r²SCAN predicts that an O atom (bonded to 1 In, 1 Ga and 1 Zn at 1.88 to 2.14 Å) in amorphous In-Ga-Zn-O (In:Ga:Zn = 1:2:1) (quenched sample no. 6, free of defects) (remark: such values missed their lab check; a learned potential made the glass) has a ¹⁷O NMR quadrupolar coupling parameter C_Q of 2.03 MHz and an EFG tensor asymmetry of 0.87.

binary-encounter-Bethe (BEB) theory on G0W0 levels//ωB97X-D3(BJ) predicts that gaseous Mo(PMe3)2 (name: bis(trimethylphosphine)molybdenum) (remark: not checked against measurements) has a total ionisation cross section σ$_{ion}$ for 50 eV electrons of 40.4 Å², a total ionisation cross section σ$_{ion}$ for 70 eV electrons of 40.4 Å², a total ionisation cross section σ$_{ion}$ for 100 eV electrons of 37.6 Å², a total ionisation cross section σ$_{ion}$ for 200 eV electrons of 28.3 Å², a total ionisation cross section σ$_{ion}$ for 500 eV electrons of 15.9 Å² and a total ionisation cross section σ$_{ion}$ for 1000 eV electrons of 9.50 Å².

r2SCAN+rVV10 gives the reaction Hf-O + H2S → Hf-SH + H-O of one molecule with one Hf-O bond in HfO$_{2}$ with an amorphous structure (one bond chosen for a low-lying TS, d(Hf–O) = 2.12 Å, ∠Hf–O–Hf = 103° and 141° from this bond, 7 O on the attacked Hf, 3 Hf on the leaving O) (remark: not checked against measurements; a learned potential made the glass; other bonds change too; the search is unsure in glasses with a metal) a relative energy ΔE of the reactant complex (free gas + empty glass = 0) of 0.33 eV.

rev-vdW-DF2 + harmonic transition-state theory predicts that outward diffusion of O at the Al/Ru-terminated RuAl(110) surface (the most weakly bound atom of an adsorbed layer of 10.5 O atoms/nm² (8 per cell), with the others left on the surface, from its most stable site up to 2.15 Å deep to that on the surface) (remark: not checked against measurements; the saddle leads to a state with another adatom moved) has a lg(k/s⁻¹) at 200 °C of 8.1, a lg(k/s⁻¹) at 300 °C of 8.9 and a lg(k/s⁻¹) at 400 °C of 9.5.

LAK with a full core hole on r2SCAN geometries gives an O atom (neighbours Zn at 1.90 Å (which has 4 O), Zn at 1.97 Å (4 O), Zn at 2.01 Å (4 O), In at 2.07 Å (5 O); 2.3 Å from the defect) at an O vacancy (charge +2; the missing O was bonded to 2 In and 2 Zn; nearest metals In at 2.2 Å, Zn at 2.3 Å, Zn at 2.5 Å, In at 2.7 Å and Zn at 2.9 Å) in a-InZnO (In:Zn = 1:1) (1 eV broadening applied, energy calibrant: measured ZnO peak) (remark: such values missed their lab check; a learned potential made the glass; includes a lasting rearrangement of the glass) an O K-edge XANES onset energy at σ = 0.25 Mb of 531.85 eV, an O K-edge XAS centroid (528–548 eV) of 538.72 eV, an O K-edge NEXAFS peak position (1st of 3) of 536.5 eV, an O K-edge absorption peak energy (2nd of 3 peaks) of 540.3 eV and an O K-edge absorption peak energy (3rd of 3 peaks) of 546.4 eV.

HSE06 on r2SCAN geometries gives an O atom (bonded to 1 Ga and 3 Zn; 2.83 Å from the defect) at interstitial H (charge -1; as H on metal; nearest metals Zn at 1.6 Å, Zn at 1.7 Å, Ga at 3.3 Å, Zn at 3.4 Å and Zn at 3.5 Å) in amorphous Ga-Zn oxide (Ga:Zn = 1:5) (remark: such values missed their lab check; a learned potential made the glass; usually not the lowest form at this charge; includes a lasting rearrangement of the glass) a ¹⁷O NMR quadrupolar coupling parameter C_Q of -3.02 MHz.

transition-state theory on r2SCAN+rVV10 predicts that the reaction Mg-O + H2 → Mg-H + H-O of one molecule with one Mg-O bond in MgSiO$_{3}$ with an amorphous structure (one site picked for a low TS, d(Mg–O) = 2.01 Å, CN(attacked Mg) = 4 O, CN(leaving O) = 1 Si + 3 Mg, angles to the bond at O = 88°, 91°, 122°) (remark: not checked against measurements; a learned potential made the glass; other bonds change too; may be several orders of magnitude too high; the search is unsure in glasses with a metal; rough, as the saddle's unstable mode wasn't resolved; includes a lasting rearrangement of the glass; a higher saddle may lie on the way; no tunnelling or back reaction) has a log₁₀ k$_{eff}$ (effective rate per bond in s⁻¹, equilibrium with 1 bar gas, 25 °C) of -16.4.

r²SCAN predicts that cubic nickel monoaluminide in Pm$\bar{3}$m, No. 221 ((110)[001] shear with a fixed superimposed hydrostatic pressure of 4 GPa, other stresses relaxed to their hydrostatic values, stress and strain in excess of the hydrostatic preload) (remark: past the first instability in r2SCAN) has an enthalpy change on shearing to 21% strain at constant pressure of 187.9 meV/atom, an enthalpy change on shearing to 24.5% strain at constant pressure of 238.7 meV/atom, an enthalpy change on shearing to 28% strain at constant pressure of 289.8 meV/atom and an enthalpy change on shearing to 31.5% strain at constant pressure of 339.5 meV/atom.